GGA-PBE gives Sr2InTaO6 (C2/m) a shortest In nearest-neighbor distance of 2.171 Å.